CO2 in No. 136, under an applied pressure of 4 GPa by optB88-vdW -> B0 34 GPa [experimental value: CO2 (I, Pa-3) at ambient pressure: bulk modulus 6.1 GPa]
AlGa7Se5S3 in No. 156, under an applied pressure of 1 GPa by DD-r²SCANH -> theoretical electronic band gap 2.17 eV
VTiZrSe6 in No. 8 by DFT-r2SCAN -> magnetic moment per atom 0.14 μB per atom
Na2Se in No. 63, in the unit cell of Ag2Se by MS-PBEl (remark: doubtful) -> theoretical minimum direct energy gap 2.290 eV